DFT results

NbTe2Br2 (P-1, triclinic), +3% (001) biaxial strain by rVV10 -> calculated lowest direct bandgap 0.301 eV
GaBNP (Pmc2_1, orthorhombic), uniaxially strained by -3.6% along [100] by HSEsol -> calculated lowest direct bandgap 1.286 eV